First-principles data

When gaseous SiF(NMe2)2⁻ (singlet, anion of: bis(dimethylamido)fluorosilicon) is calculated with ωB97X-D3(BJ), the zero-point energy is 4.524 eV.
When B atom adsorbed on the Al-terminated Al₃Ta(110) surface is calculated with optB88-vdW//rev-vdW-DF2 (remark: the same calculation in rev-vdW-DF2 missed its lab check), the formation energy (against BH3(g) and H2(g)) is 0.64 eV.
When Au6 cluster adsorbed on clean ZrN(100) (lowest heaped or upright form) is calculated with r2SCAN+rVV10 (remark: the program warned about an electronic state), the shortest Au-Au distance within the cluster is 2.78 Å, the shortest distance to a surface Zr atom is 2.74 Å, the net Bader charge on the cluster is -3.17 e, the net Hirshfeld spin moment on the cluster is 0.0 μB and the adhesion energy against the free cluster frozen in this shape (positive if bound) is 11.18 eV.
When the aqueous reaction H3PO4 + InCl2(PH2)(H2O) → P(O)(OH)2(OInCl2(H2O)) + PH3 (undissociated molecules at 1 mol/L in pure water, no explicit solvent) is calculated with DLPNO-CCSD(T)/CBS//B3LYP-D4 plus ωB97M-V/SMD solvation (remark: checked against only a few measurements), the Gibbs energy of reaction at 25 °C is -10.7 kJ/mol.
We ran rev-vdW-DF2 on r2SCAN+rVV10 geometries on one CH4 molecule in amorphous-phase Si₄O₅N₂ (at one cell's lowest site, centred 2.53 Å from the nearest atom of the undisturbed glass, closest contact H to O 2.20 Å) (remark: not checked against measurements; a learned potential made the glass) and found that its solution energy (from the free gas, negative if bound) is 0.11 eV.
We ran r²SCAN on As substituting for Si at the Σ13 (510)[001] symmetric tilt grain boundary in diamond-cubic Si (substituting for Si 0.2 Å from the boundary plane, charge 0, one solute atom per 1.51 nm²) (remark: not checked against measurements; a carrier is delocalized, so it depends on the cell's size) and found that its segregation energy from a substitutional site in bulk Si (negative if bound) is -0.14 eV.
When a short-circuited SrRuO₃/BaTiO₃/SrRuO₃ (001) capacitor with a tetragonal P4mm film and RuO₂-terminated electrodes (17 cation planes thick, ending in BaO, cubic perovskite SrRuO3 strained to fit the film, abrupt single-domain model) is calculated with TASK on r2SCAN+rVV10 geometries (remark: the same calculation in HSE06 missed its lab check; sensitive to spin), the electron barrier (interface that the polarization points away from) is 1.28 eV, the electron barrier (interface that the polarization points toward) is 0.44 eV, the hole barrier (interface that the polarization points away from) is 1.32 eV and the hole barrier (interface that the polarization points toward) is 2.16 eV.
When a short-circuited metal-insulator-metal stack (metal: Pt(111), insulator: wurtzite Al₀.₆₇Sc₀.₃₃N(0001)) (8 cation planes thick, ordered alloy with zigzag chains of the rarer cation, fcc Pt strained to fit the film, abrupt single-domain model, with 1/3 H added for each outermost cation at its top interface, polarized toward the top interface) is calculated with HSE06 band edges on the r2SCAN+rVV10 line-up (remark: this method missed its lab check), the electron barrier (interface that the polarization points away from) is 2.22 eV, the electron barrier (interface that the polarization points toward) is 2.48 eV, the hole barrier (interface that the polarization points away from) is 2.04 eV and the hole barrier (interface that the polarization points toward) is 1.78 eV.
We ran ωB97M(2)//PBE0-D3(BJ) on the gas-phase reaction Rh(Me-amd)(CO)2 + H2 → RhH(CO)2 + HMe-amd (Me-amd: N,N'-dimethylacetamidinato) (remark: not checked against measurements; the saddle lies below the separated products; a lower saddle may have been missed; oxidative addition wasn't searched) and found that its activation enthalpy at 298 K (one step, from separated reactants) is 78.9 kJ/mol.
When a C atom (bonded to 2 H and C, and to 3 Ru of the surface) of intact adsorbed (2,4-dimethylpentadienyl)(ethylcyclopentadienyl)ruthenium on bare Ru(0001) (coverage 0.99 per nm²) is calculated with PBEsol ΔSCF on r2SCAN+rVV10 geometries (remark: not checked against measurements; partly dissociated, with a bond stretched by over 18%), the core-level C 1s binding-energy shift (relative to C bonded to 2 H, C and Ru in gaseous Ru(EtCp)(dmpd), after adding the adsorbate-free surface's work function) is 0.91 eV.
We ran HSE06 ΔSCF on a Si atom (bonded to 3 O at 1.62 to 1.63 Å and 1 Si at 2.40 Å; 1.3 Å from the defect's centre; 2.4 Å into the amorphous SiO2 from the interface) at an O vacancy (charge 0; 1.4 Å into the amorphous SiO2 from the interface) in a stack of (001)Si/SiO₂ structure (remark: atoms' shifts narrowly missed their lab check; one small model of the interface; the frozen core made Si's shifts 12% too large in test molecules) and found that its core-level Si 2p binding-energy shift (relative to the same atom without the defect) is -0.85 eV.
When P substituting for Si at the Σ9 (221)[1-10] symmetric tilt grain boundary in fluorite CoSi2 (one solute atom per 1.27 nm²) is calculated with GGA-PBEsol (remark: not checked against measurements), the Rice-Wang change in the work of separation per solute atom (negative if embrittling) (solute at its most stable site on either fracture surface) is -0.45 eV.
When the gas-phase EI fragmentation pathway Fe(CO)₂ + e⁻ → [Fe(CO)]⁺ + CO + 2e⁻ is calculated with ωB97M-V//ωB97X-D3(BJ) (remark: not checked against measurements; unsure, as CCSD(T) disagrees), the thermochemical threshold energy at 0 K is 7.75 eV.
We ran ωB97M-V//ωB97X-D3(BJ) on the process e⁻ + P(OH)₃ → P(OH)₂ + OH⁻ (dissociative attachment, gas phase) (remark: not checked against measurements) and found that its thermochemical threshold energy at 0 K is 2.82 eV.
We ran r2SCAN + T-matrix and Boltzmann transport on an As substitutional on B (As_B) in c-BP (charge +2, no free-carrier scattering, 1e20 defects/cm³) (remark: this method missed its lab check on dopants that give free carriers) and found that its reduction of the lattice thermal conductivity at 300 K is 65 % and its added thermal resistivity at 300 K is 3.9 m K/kW.
When polar orthorhombic (Pca21) ZrO2 with Ni on 9.38% of the cation sites and compensating vacancies on 4.69% of the O sites (stress-free, one quasi-random Zr29Ni3O61 cell, uniform polarization reversal through the tetragonal structure) is calculated with r2SCAN+rVV10 (remark: not checked against measurements; probably an upper bound), the switching barrier is 19.5 meV per formula unit.
When a Ga vacancy (V_Ga) in wurtzite GaN in No. 186 (charge -1, spin 1, about Cs symmetry, nucleus: Ga with 4 N at 1.92 to 1.95 Å, 1.92 Å from the atom with the most spin, mean of 4 alike) is calculated with HSE06, the quadrupole coupling eQVzz/h of ⁶⁹Ga is 12.2 MHz, the field-gradient asymmetry η is 0.27, the net spin on the atom (in its Voronoi cell) is -0.005 electrons, the net s spin on the atom (in its PAW sphere) is -0.006 electrons, the net p spin on the atom (in its PAW sphere) is -0.011 electrons and the net d spin on the atom (in its PAW sphere) is 0.009 electrons.
We ran rev-vdW-DF2//r2SCAN+rVV10 on acetic acid adsorbed on hydroxylated anatase TiO2(001), with 4.7 terminal OH per nm² (coverage 0.78 per nm², intact) (remark: not checked against measurements; the real surface's reconstruction is left out) and found that its adsorption energy (negative if bound) is -0.79 eV.
When Ru solute at the Σ9 (221)[1-10] STGB in fcc Cu (substituting for Cu, 2.61 solute atoms per nm²) is calculated with PBEsol + Landauer transport (remark: the same calculation in r2SCAN missed its lab check on pure metals' clean boundaries; the solute hardly binds there; the solute's site lies off the boundary plane; may not be converged), the specific resistance added to the clean boundary's is 0.364 fΩ m², the specific resistance is 0.610 fΩ m², the mean electron reflection probability is 41.0 % and the Landauer conductance per area is 0.6722 ×10¹⁵ S/m².
We ran DD-PBE0 on interstitial O in amorphous In-Zn oxide (In:Zn = 5:1) (at a site where it rests at charge 0 as a peroxide ion, with O bonded to In at 2.11 Å, In at 2.27 Å, and O bonded to Zn at 2.15 Å, In at 2.23 Å, In at 2.23 Å) (remark: a learned potential made the glass; not checked against measurements, and a related check on crystals missed; a single hole may be bound too weakly; one site in one model) and found that its transition level below conduction band (0/-1) is -0.13 eV, its transition level below conduction band (-1/-2) is 1.29 eV, its transition level above valence band (0/-1) is 2.67 eV and its transition level above valence band (-1/-2) is 1.25 eV.
We ran rev-vdW-DF2 on solid Al(PMe3)Cl3 (molecular crystal, space group P21/m, 2 formula units per primitive cell) (remark: this method missed its lab check on differences between like compounds; probably too high, as the crystal has no thermal expansion or disorder) and found that its sublimation entropy at 298 K and 1 bar is 204 J/(mol K).
When gaseous ZrMe3⁻ (singlet, anion of: trimethylzirconium) is calculated with ωB97M-V//ωB97X-D3(BJ), the electronic energy of the triplet relative to the singlet is 0.33 eV.
When a free-standing (111) slab of monoclinic (P21/c) Hf₀.₅Zr₀.₅O₂ with 5 cation layers (Hf and Zr in alternate planes, with 1 × (O added as a peroxide) on each face per 49 Å² cell) is calculated with r2SCAN+rVV10 (remark: not checked against measurements), the mean bond length of peroxide O bound to 1 cation (at the face with the higher vacuum level) is 2.13 Å, the mean Bader charge of peroxide O bound to 1 cation (at the face with the higher vacuum level) is -0.64 e, the mean bond length of peroxide O bound to 2 cations (at the face with the higher vacuum level) is 2.15 Å and the mean Bader charge of peroxide O bound to 2 cations (at the face with the higher vacuum level) is -0.75 e.
We ran LAK on r2SCAN geometries on an O atom (bonded to 2 In and 1 Ga; to 2 In, 1 Ga and 1 Zn without the defect; 2.68 Å from the defect) at an O vacancy (charge +2; the missing O was bonded to 2 In and 1 Zn; nearest metals In at 2.3 Å, In at 2.6 Å, Zn at 2.8 Å, Ga at 2.9 Å and Ga at 3.4 Å) in amorphous InGaZnO_x (In/Ga/Zn molar ratio 3/2/1) (remark: such values missed their lab check; a learned potential made the glass; the sign means little, as η is near 1) and found that its quadrupole coupling C_Q of ¹⁷O is -3.71 MHz.
We ran optB88-vdW//rev-vdW-DF2 on CH₂C(NH₂)NH₂ on the mixed nickel/silicon-terminated NiSi (111) surface (remark: the same calculation in rev-vdW-DF2 missed its lab check) and found that its adsorption energy (negative if bound) is -2.18 eV and its formation energy (against CH4(g), NH3(g) and H2(g)) is 0.99 eV.
We ran harmonic transition-state theory on r2SCAN+rVV10//rev-vdW-DF2 on bond scission in adsorbed AlH(N(CH₃)₃) yielding the adsorbates AlH and N(CH₃)₃ on the W(110) facet (remark: the same calculation in rev-vdW-DF2 missed its lab check on barriers) and found that its log10 of the forward rate constant in s⁻¹ (200 °C) is 0.1, its log10 of the forward rate constant in s⁻¹ (300 °C) is 2.4, its log10 of the forward rate constant in s⁻¹ (400 °C) is 4.0 and its log10 of the backward rate constant in s⁻¹ (300 °C, per site at unit coverages) is 7.1.
We ran ωB97M-V//ωB97X-D3(BJ) on the gas-phase silylation NiCl2 + SiH4 → Ni(SiH3)Cl + HCl (remark: not checked against measurements) and found that its reaction enthalpy at 298 K is 123.1 kJ/mol, its Gibbs energy of reaction at 100 °C and 1 bar is 110.7 kJ/mol, its Gibbs energy of reaction at 200 °C and 1 bar is 107.3 kJ/mol, its Gibbs energy of reaction at 300 °C and 1 bar is 103.7 kJ/mol and its Gibbs energy of reaction at 400 °C and 1 bar is 100.1 kJ/mol.
When the gas-phase ion-pair formation e⁻ + ScCl3(NHMe2) → ScCl3⁻ + HNMe2⁺ + e⁻ is calculated with B2GP-PLYP-D3(BJ)//ωB97X-D3(BJ) (remark: not checked against measurements), the thermochemical threshold energy at 0 K is 8.29 eV.
We ran GGA-PBEsol on Sr-doped polar orthorhombic ZrO₂ (Pca2₁) with Sr on 3.12% of cation sites and charge-compensating vacancies on 1.56% of O sites ((001) film at -3% biaxial strain, one quasi-random Zr31SrO63 cell, uniform polarization reversal with the polar and spacer layers swapping roles) (remark: the same calculation in r2SCAN+rVV10 missed its lab check; real films switch at far lower fields) and found that its intrinsic coercive field from the path's steepest slope (forward) is 9.0 MV/cm and its intrinsic coercive field from the path's steepest slope (backward) is 7.1 MV/cm.
We ran ωB97M-V//r2SCAN+rVV10 on the reaction Mg* + 2 Cl* + pyridine(g) → Mg vacancy + MgCl2(py)(g) (py = pyridine) at a top Mg atom (originally bonded to 5 Cl) on MgCl₂(10-14) slab (1.56 nm² cell) (remark: not checked against measurements) and found that its overall reaction energy per atom removed is 1.90 eV.
We ran ωB97M-V/C-PCM//B3LYP-D4 with no outer waters on the conversion of [WO₂(C₂H₄NO₂)(OH)(H₂O)] to [WO₂(C₂H₄NO₂)(C₂H₅NO₂)(OH)] in water with uptake of C₂H₅NO₂ and release of H₂O (ligand, in any protonation state: glycinate) (remark: not checked against measurements, and ωB97M-V/SMD's mean absolute error on binding constants is 8.1 log units) and found that its log10 of the equilibrium constant at 25 °C is 4.4.
We ran RPBE on rescaled r2SCAN geometries on an added oxygen atom in amorphous Ta₇₅Si₂₅ (mean over cells, without zero-point energy) (remark: not checked against measurements; the glass itself settled at a site, which makes this unsure; a learned potential made the glass) and found that its solution energy at the most stable site (per atom, from triplet O2 gas) is -3.31 eV.